Computed values

1. Al$_{3}$AsSb$_{2}$ (space group P3m1, no. 156), -2.4% biaxial strain parallel to (0001): MS0 energy relative to the unstrained structure 14.04 meV/atom, average of the two in-plane principal stresses (tension taken as positive) -3.505 GPa
2. Au$_{7}$V (space group Fm$\bar{3}$m, no. 225), keeping the VRh$_{7}$ lattice: HSE (remark: without LO-TO splitting) maximum zone-center phonon frequency (no LO-TO splitting) 314 1/cm
3. CsPH$_{2}$ (space group Imm2, no. 44): HSE formation enthalpy -0.34 eV atom⁻¹
4. α-TeO$_{2}$, -3% biaxial strain parallel to (110): GGA-PBEsol energy relative to the unstrained structure 13.89 meV/atom, average of the two in-plane principal stresses (tension taken as positive) -5.748 GPa
5. AlGa$_{3}$AsSb$_{3}$ (space group P3m1, no. 156), uniaxial strain ε = -1% along [11$\bar{2}$0]: r²SCAN unit-cell parameter a 4.253 angstrom, lattice parameter c 14.06 angstrom, density 5.136 g/cm3, mean nearest-neighbour distance 2.576 angstrom, minimum distance from As to its nearest neighbors 2.473 angstrom, maximum first-shell As–neighbour separation r$_{max}$ 2.569 angstrom
6. NbSO (space group Pm, no. 6): r²SCAN+D3(BJ) density of electronic states g(E) within roughly 0.4 eV on either side of the Fermi level 0.426 states/eV per atom, highest zone-center phonon frequency of the computed cell 568.0 1/cm
7. CsCl-type RuV, +3% biaxial strain parallel to (110), zero out-of-plane strain: GW (G0W0 from PBE) density of electronic states g(E) within roughly 0.2 eV on either side of the Fermi level 1.934 states/eV per atom, mean Fermi velocity ⟨v$_{F}$⟩ 2.354 10⁵ m/s
8. Fe$_{2}$LaSi$_{2}$ (space group I4/mmm, no. 139): GGA-PBEsol atomic volume 15.7 A^3/atom